[DFT (PBEsol)] Sc2MgS4 thiospinel, same cell size and shape as MgIn2S4: lowest Γ-point phonon frequency excluding acoustic modes (imaginary reported as negative) = 91.39 cm⁻¹
[DFT (r2SCAN)] TiVNbHfO8 in Pmmm, No. 47: net magnetization = 0.15 μ_B/atom
[WC] YScAl2N4 in P4/mmm: harmonic average of the effective mass of holes over crystal directions = 0.274 mₑ
[DFT (PBE)] NbYO2S2 in P-4m2, No. 115: unit-cell edge length a = 4.074 angstrom, c-axis lattice parameter = 6.088 angstrom, ρ = 4.566 g/cm^3, average distance from each atom to its closest neighbor = 2.335 angstrom
[revPBE] AlB2-type CaGa2 in P6/mmm: atomic volume = 24.2 Å^3/atom
[DFT (r2SCAN)] Sr3ZrHf2O9 in P4/mmm, on the lattice of Sr3ZrTi2O9: average distance from each atom to its closest neighbor = 2.160 angstrom, average distance from the Hf site to its 6 nearest neighbors = 1.998 angstrom
[PBE+U] potassium scandium vanadium fluoride (KScV2F10) in Pmma, No. 51: largest local magnetic moment (spin contribution) = 1.900 μ_B
[DFT (r2SCAN)] thorium chromium selenide (ThCrSe3) in Cmcm, No. 63: DOS within ~0.2 eV of EF = 0.423 states/eV per atom, spin polarization around the Fermi energy = 69.05 %, largest local magnetic moment (spin contribution) = 3.298 μ_B
[DFT (PBEsol)] double perovskite Pb2ScSbO6: me* = 0.29 mₑ
[PET-OMAD-S (machine-learned potential)] scandium gallium nitride (Sc2GaN3) in I4/mmm, No. 139, same cell size and shape as Sc2InN3: K0 = 135 GPa
[PET-MAD-S 1.6 (machine-learned potential)] ordered InP0.875As0.125 in Cm, No. 8, biaxial ε∥ = -3%, (010) plane: atomic volume = 25.1 Å^3/atom
[DFT (PBEsol)] zinc-blende CdTe, -0.5% axial strain in the [111] direction: ΔE vs. the undeformed cell = 0.161 meV per atom, applied uniaxial stress (σ > 0 for tension) = -0.251 GPa